| Formula | Space group | Theory | Electron effective mass parallel to the layers [m₀] | Electron DOS effective mass [m₀] | Effective conduction band density of states (300 K) [cm^-3] | Splitting between the lowest CB and the next like-spin CB [eV] | m$_h$ [m₀] | Intralayer hole effective mass [m₀] |
|---|---|---|---|---|---|---|---|---|
| monoclinic PdNiI$_4$ | C2/m | r2SCAN+U+rVV10 | 0.41 | 0.78 | 1.7e+19 | 0.27 | 0.89 | 0.60 |
| monoclinic PaOBr | P2/m | r2SCAN+rVV10 | 2.4 | 6.4 | 4.1e+20 | 0.02 | 13 | 9.0 |